Calculated properties

metal-ferroelectric-metal stack of (111)-oriented Pca2_1 ZrO2 and Au(111) electrodes at zero bias, 6 cation planes thick, fcc Au strained to fit the film, abrupt single-domain model, polarization counted from cubic fluorite, at the interface that the polarization points toward
functional: r2SCAN+rVV10
remark: not checked against measurements; the electrode is strained by up to 6.8%; an electrode reconstructed
interfacial O–Au contact density (O in the film, Au in the electrode): 2.2 per nm²
smallest interatomic separation between film-side O and electrode-side Au: 2.25 Å
average length of interfacial contacts between O atoms of the film and Au atoms of the electrode: 2.25 Å
interfacial Zr–Au contact density (Zr in the film, Au in the electrode): 15.3 per nm²
smallest interatomic separation between film-side Zr and electrode-side Au: 3.06 Å
average length of interfacial contacts between Zr atoms of the film and Au atoms of the electrode: 3.34 Å

dissociation of adsorbed AlH2F into AlHF* and H* on Al-terminated ZrAl3(110) (D0₂₃ structure)
functional: harmonic transition-state theory on rev-vdW-DF2
remark: this method missed its lab check on barriers
base-10 logarithm of the forward reaction rate constant in s⁻¹ at 200 °C: 10.9
base-10 logarithm of the forward reaction rate constant in s⁻¹ at 300 °C: 11.4
base-10 logarithm of the forward reaction rate constant in s⁻¹ at 400 °C: 11.7
log10 of the reverse rate constant in s⁻¹ at 300 °C, per site at unit coverages: 11.9
log10 of the reactive uptake coefficient per gas-surface collision at T = 300 °C: 0.0

Al1 Ir1 (space group Pm-3m), sodium diffusion by exchange with a vacancy, on the Al sublattice, in a pair with one Al vacancy
functional: optB86b-vdW on r2SCAN geometries
remark: the same calculation in r2SCAN missed its lab check; may not be converged with the cell's size; an upper bound
activation energy for diffusion with a frozen-in vacancy concentration: 2.56 eV

cubic BAs (space group F-43m), substitutional titanium impurity at the boron site (Ti(B)), total magnetic moment 0 μB for q = +1 and 1 μB for q = 0, metastable configuration at q = +1
functional: HSE06 hybrid DFT
remark: such energies were too low in their lab check
vertical emission energy for recombination of a conduction band electron with the defect in charge state +1: 1.49 eV
vertical excitation energy from the defect level to the CBM, initial charge state 0: 1.57 eV
vertical optical emission energy, defect to valence band, charge 0 before capture: 0.26 eV
optical ionization energy (vertical) for hole detrapping from charge +1: 0.33 eV

amorphous InZnO_x (In/Zn = 1/5), O atom (bonded to 1 In and 3 Zn; 3.71 Å from the defect) at an O vacancy holding one H (charge -1; as H on metal; the missing O was bonded to 1 In and 3 Zn; nearest metals Zn at 1.7 Å, Zn at 1.9 Å, In at 2.1 Å, Zn at 2.6 Å and Zn at 2.9 Å)
functional: HSE06 on r2SCAN geometries
remark: such values missed their lab check; a learned potential made the glass; it may ionize in a larger cell; metals trap two of the electrons, and in HSE06 such forms are almost never as stable as charge +1; the sign means little, as η is near 1
C_Q(¹⁷O): -2.57 MHz

o-HfO2 (space group Pca2_1), aluminum–nitrogen defect pair (Al(Hf)–N(O)), charge +3, spin 1/2, on the O site with 3 Hf at a mean 2.10 Å, about C1 symmetry, nucleus: O with 1 N at 1.35 Å and 2 Hf at 2.21 to 2.29 Å, 1.35 Å from the atom with the most spin
functional: r2SCAN on HSE06 geometries
remark: the electron may be partly the host's own; in a test radical the isotropic part was over 25% off the all-electron value
¹⁷O isotropic hyperfine coupling constant: -20.3 MHz
¹⁷O anisotropic HFCC A_aniso (A∥ = A_iso + 2A_aniso): -22.5 MHz

capacitor stack at 0 V (film: wurtzite Al0.67Sc0.33N (0001), both electrodes: Ru (0001)), 8 cation planes thick, ordered alloy with zigzag chains of the rarer cation, hcp Ru strained to fit the film, abrupt single-domain model, with 2/3 N added for each outermost cation at its top interface, polarized toward the top interface
functional: TASK on r2SCAN+rVV10 geometries
remark: the same calculation in HSE06 missed its lab check
electron Schottky barrier height with polarization pointing away from the interface: 1.83 eV
electron SBH at the interface on the head side of the polarization vector: 2.55 eV
hole barrier height for polarization directed away from the interface: 2.15 eV
hole barrier height for polarization directed toward the interface: 1.42 eV

orthorhombic (Pca2_1) Hf0.5Zr0.5O2(111) ferroelectric capacitor with Ru(0001) electrodes at zero bias, 6 cation planes thick, ordered alloy, hcp Ru strained to fit the film, abrupt single-domain model, polarization counted from cubic fluorite, with In in place of all the outermost cations and 1/2 O removed for each outermost cation at its top interface, polarized away from the top interface
functional: LDA on r2SCAN+rVV10 geometries
remark: not checked against measurements
out-of-plane electric field E_film (negative if opposed to the polarization P): -4.5 MV/cm

amorphous In-Ga-Zn oxide (In:Ga:Zn = 1:1:2), O atom (neighbours Ga at 1.93 Å (which has 4 O), Zn at 1.97 Å (3 O), Zn at 1.99 Å (4 O), Zn at 2.05 Å (4 O); 2.57 Å from the defect) at an O vacancy holding one H (charge +1; as H on metal; the missing O was bonded to 2 In and 2 Zn; nearest metals Zn at 1.7 Å, In at 2.2 Å, In at 2.5 Å, Zn at 2.7 Å and Ga at 3.2 Å)
functional: r2SCAN meta-GGA
remark: such values missed their lab check; a learned potential made the glass
C_Q(¹⁷O): 2.72 MHz
electric field gradient asymmetry parameter: 0.40

B2 Ti1 (space group P6/mmm), one F atom captured by the B monovacancy, F coordination: 3 Ti + 4 B, vacancy E_f included, F ref.: HF with H2 evolved, B ref.: pure element
functional: r2SCAN+rVV10 on rescaled r2SCAN geometries
remark: not checked against measurements
heat of solution without zero-point correction: 6.22 eV
impurity solution energy after r2SCAN zero-point correction: 6.19 eV

reactant complex of the gas-phase ligand exchange Rh(hfac)(CO)2 + AlCl3 → RhCl(CO)2 + Al(hfac)Cl2, singlet; hfac: hexafluoroacetylacetonate
functional: PBE0-D3(BJ)//ωB97X-D3(BJ)
remark: not checked against measurements
298 K enthalpy referenced to the isolated reactants: -71.6 kJ mol⁻¹

fluorinated β-phase Ga2O3(010) with 11.6 F per square nanometre, ligand transfer F* + BCl3 → Cl* + BFCl2, which hands Cl to a top Ga atom (originally bonded to 3 F and 2 O), 1.37 nm² surface cell
functional: r2SCAN+rVV10
remark: not checked against measurements; the surface is metastable, as it has a lower form
ΔE of the deepest bound state found vs. the separated reactants: -1.93 eV

initially bare 4H-SiC(11-20), after adsorbing 3.7 Cl per nm², 1.07 nm² cell
functional: r2SCAN+rVV10
broken backbonds per supercell: 0

the sublimation Zn2(C9H18NO)2(Et)2(s) → Zn2(C9H18NO)2(Et)2(g) (C9H18NO has SMILES CC1(C)CCCC(C)(C)N1[O-]), molecular crystal, space group P-1, 1 formula unit per primitive cell, an ordered model of a disordered crystal
functional: r2SCAN-D4//rev-vdW-DF2
remark: the same calculation in rev-vdW-DF2 missed its lab check on differences between like compounds
ΔE_sub (static, no vibrations): 126.1 kJ mol⁻¹
ΔH_sub(298 K): 122.9 kJ mol⁻¹
static sublimation energy (D4 dispersion term only): 93.8 kJ mol⁻¹

polar Pca2₁ HfO2 containing Y on 6.25% of cation sites together with compensating O-site vacancies on 1.56% of O sites, (111) film, -1% biaxial strain, Hf30Y2O63 SQS cell, homogeneous polarization switching via the tetragonal phase
functional: r2SCAN meta-GGA
remark: not checked against measurements
barrier height for polarization switching: 67.1 meV per formula unit
energy difference between the reversed and initial states at fixed dopant positions: 19.1 meV per formula unit
ferroelectric polarization P_s along c, half of the total reversal 2P_s: 49.3 μC/cm²

cubic In2O3, zinc–zirconium defect pair (Zn(In)–Zr(In)), charge +1, spin 1/2, on the In site with 6 O at a mean 2.19 Å and the In site with 6 O at a mean 2.19 Å, about C1 symmetry, nucleus: In with 6 O at 2.14 to 2.27 Å, 2.27 Å from the atom with the most spin
functional: DD-PBE0 on HSE06 geometries
remark: the isotropic part lacks core polarization
¹¹⁵In isotropic hyperfine constant: -55.1 MHz
¹¹⁵In dipolar hyperfine coupling T (A∥ = A_iso + 2T): -1.83 MHz

amorphous In-Ga-Zn-O (In:Ga:Zn = 2:1:1), O atom (bonded to 2 In and 2 Zn; 2.74 Å from the defect) at an O vacancy with one H 2.9 Å away (charge -1; as H on metal; the missing O was bonded to 2 In, 1 Ga and 1 Zn; the metals nearest to the vacant site are Ga at 1.6 Å, In at 1.9 Å, Zn at 2.3 Å, In at 2.3 Å and Zn at 3.0 Å)
functional: r2SCAN meta-GGA
remark: such values missed their lab check; a learned potential made the glass; it may ionize in a larger cell; metals trap two of the electrons, and in HSE06 such forms are almost never as stable as charge +1
C_Q(¹⁷O): -1.51 MHz
electric field gradient asymmetry parameter: 0.77

dicobalt hexacarbonyl tert-butylacetylene adsorbed on chlorinated rutile TiO2(110), with 2.6 terminal Cl and 2.6 bridging Cl per nm², adsorbed without dissociation, 0.44/nm²
functional: HSE06-D3//r2SCAN+rVV10
remark: not checked against measurements; depends on the slab's thickness
electronic adsorption energy ΔE_ads, exothermic negative: -1.47 eV

interstitial O atom near the interface of Al2O3 with Al0.25Ga0.75N(0001), 5.9 Å into the Al0.25Ga0.75N from interface 1, the Ga face, (0001), of Al0.25Ga0.75N against Al2O3, bonded to 1 Al + 3 Ga at charge +2, bonded to 1 Al + 2 Ga at charge -2
functional: HSE06 hybrid DFT
remark: one site in one model; a metastable level; its depth differs with its charge; this method missed its lab check; includes rebonding
vertical charge transition level above the Al0.25Ga0.75N VBM (charge -1 → -2): 4.37 eV
relaxation energy after the vertical transition from charge -1 to -2: 1.89 eV
vertical charge transition level above the Al0.25Ga0.75N VBM (charge -2 → -1): 1.17 eV
relaxation energy after the vertical transition from charge -2 to -1: 1.31 eV
configuration-coordinate difference ΔQ between the -1 and -2 charge states: 15.1 amu^½ Å

amorphous In-Ga-Zn oxide (In:Ga:Zn = 4:1:1), Zn atom (neighbours O at 1.89, 1.99 and 2.05 Å; H at 1.64 Å; nearest metal In at 3.00 Å; 1.64 Å from the defect) at an O vacancy holding two H (charge 0; as two H on metals; the missing O was bonded to 3 In and 1 Zn; nearest metals In at 2.2 Å, Zn at 2.2 Å, In at 2.3 Å, In at 2.5 Å and Ga at 3.2 Å)
functional: LAK on r2SCAN geometries
remark: such values missed their lab check; a learned potential made the glass
⁶⁷Zn C_Q: 20.4 MHz
electric field gradient asymmetry parameter: 0.72

hydroxylated bixbyite-type Y2O3(111) (3.1 bridging OH nm⁻²), band of the rock of CH3 bonded to Si (the highest in wavenumber of 3 such; 3 modes per cell) at the reacting site after the step O-H* + SiMe3(NMe2) → O-SiMe3* + HNMe2, cell area 1.9 nm²
functional: DFT (PBEsol)
remark: not checked against measurements; the product may have lower forms; rough, from few k-points
integrated IR absorption intensity per cell, summed over both in-plane polarisations: 270 km/mol

Ti2AlN (space group P63/mmc), interstitial Ge
functional: PBEsol on r2SCAN geometries
remark: not checked against measurements
dissolution energy of Ge, referenced to bulk Ge: 1.71 eV

h-BN, nitrogen–hydrogen defect pair (N(B)–H(i)), at the measured lattice, charge 0, spin 1/2, about Cs symmetry, nucleus: N with 1 H at 1.00 Å and 2 B at 1.42 Å, 2.41 Å from the atom with the most spin
functional: r2SCAN on HSE06 geometries
remark: the sign means little, as η is near 1
quadrupolar coupling constant C_Q for nitrogen-14: 1.86 MHz

Ga1 N1, sulfur–scandium defect pair (S(N)–Sc(Ga)), charge +1, C3v symmetry, local vibrational mode: the highest of 2, 2-fold degenerate, in a phonon gap
functional: RPBE at r2SCAN's lattice
remark: its lab check passed, but had no case like this
harmonic wavenumber: 392 cm⁻¹